Compound; Space group; Case; Method; Remark; Result; experiment
alpha-MnAs; -; double counting: fixed, bands: r2scan, kelvin: 600, wavelength: 5000; r²SCAN+DMFT at 600 K with no U on the anions and a fixed double counting; -; "paramagnet's gap in DMFT's optics 0.0 eV; reflectance at 5000 nm by DMFT 81 %; absorption coefficient at 5000 nm by DMFT 23.3 per μm; weight of the conductivity under 0.5 eV by DMFT, as a share of the bands' 70 %; solar absorptance of a flat surface by DMFT 41.5 %; daylight transmittance of a metal's 10 nm film by DMFT 23 %"; MnAs (P63/mmc): band gap = 0 eV (metallic, no gap)
Co4ThNd; R3m; double counting: fixed, bands: r2scan, kelvin: 600, wavelength: 5000; r²SCAN+DMFT at 600 K with a fixed double counting; 4f levels left out; "paramagnet's gap in DMFT's optics 0.0 eV; reflectance at 5000 nm by DMFT 82 %; absorption coefficient at 5000 nm by DMFT 24.6 per μm; weight of the conductivity under 0.5 eV by DMFT, as a share of the bands' 104 %; solar absorptance of a flat surface by DMFT 36.1 %; daylight transmittance of a metal's 10 nm film by DMFT 15 %"; -
L12 Fe3Ge; -; double counting: fixed, bands: r2scan, kelvin: 600, wavelength: 5000; r²SCAN+DMFT at 600 K with a fixed double counting; -; "paramagnet's gap in DMFT's optics 0.0 eV; reflectance at 5000 nm by DMFT 85 %; absorption coefficient at 5000 nm by DMFT 30.2 per μm; weight of the conductivity under 0.5 eV by DMFT, as a share of the bands' 58 %; solar absorptance of a flat surface by DMFT 38.9 %; daylight transmittance of a metal's 10 nm film by DMFT 22 %"; -
GaFeMn; P4/mmm; double counting: fixed, bands: r2scan, kelvin: 600, wavelength: 5000; r²SCAN+DMFT at 600 K with a fixed double counting; -; "paramagnet's gap in DMFT's optics 0.0 eV; reflectance at 5000 nm by DMFT 83 %; absorption coefficient at 5000 nm by DMFT 26.7 per μm; weight of the conductivity under 0.5 eV by DMFT, as a share of the bands' 48 %; solar absorptance of a flat surface by DMFT 40.9 %; daylight transmittance of a metal's 10 nm film by DMFT 23 %"; -
GaTi2N MAX phase; -; double counting: following, bands: r2scan, kelvin: 600, wavelength: 5000; r²SCAN+DMFT at 600 K with no U on the anions; -; "paramagnet's gap in DMFT's optics 0.0 eV; reflectance at 5000 nm by DMFT 91 %; absorption coefficient at 5000 nm by DMFT 32.0 per μm; weight of the conductivity under 0.5 eV by DMFT, as a share of the bands' 99 %; solar absorptance of a flat surface by DMFT 44.2 %; daylight transmittance of a metal's 10 nm film by DMFT 23 %"; -
MgIrO4; Cmmm; double counting: following, bands: r2scan, kelvin: 600, wavelength: 633; r²SCAN+DMFT at 600 K with no U on the anions; -; "paramagnet's gap in DMFT's optics 0.0 eV; reflectance at 633 nm by DMFT 40 %; absorption coefficient at 633 nm by DMFT 37.2 per μm; weight of the conductivity under 0.5 eV by DMFT, as a share of the bands' 86 %; solar absorptance of a metal's flat surface by DMFT 68 %; daylight transmittance of a 10 nm film by DMFT 34.5 %"; -
Tb3Co2Zn3; Cmcm; double counting: fixed, bands: r2scan, kelvin: 600, wavelength: 5000; r²SCAN+DMFT at 600 K with a fixed double counting; 4f levels left out; "paramagnet's gap in DMFT's optics 0.0 eV; reflectance at 5000 nm by DMFT 86 %; absorption coefficient at 5000 nm by DMFT 30.3 per μm; weight of the conductivity under 0.5 eV by DMFT, as a share of the bands' 95 %; solar absorptance of a flat surface by DMFT 36.5 %; daylight transmittance of a metal's 10 nm film by DMFT 22 %"; -
Fe3GaSi2; P-3m1; double counting: fixed, bands: r2scan, kelvin: 600, wavelength: 5000; r²SCAN+DMFT at 600 K with a fixed double counting; -; "paramagnet's gap in DMFT's optics 0.0 eV; reflectance at 5000 nm by DMFT 95 %; absorption coefficient at 5000 nm by DMFT 40.6 per μm; weight of the conductivity under 0.5 eV by DMFT, as a share of the bands' 82 %; solar absorptance of a flat surface by DMFT 49.3 %; daylight transmittance of a metal's 10 nm film by DMFT 26 %"; -
Mn3Fe3Ga2; P-4m2; double counting: fixed, bands: r2scan, kelvin: 600, wavelength: 5000; r²SCAN+DMFT at 600 K with a fixed double counting; -; "paramagnet's gap in DMFT's optics 0.0 eV; reflectance at 5000 nm by DMFT 83 %; absorption coefficient at 5000 nm by DMFT 26.3 per μm; weight of the conductivity under 0.5 eV by DMFT, as a share of the bands' 57 %; solar absorptance of a flat surface by DMFT 38.2 %; daylight transmittance of a metal's 10 nm film by DMFT 23 %"; -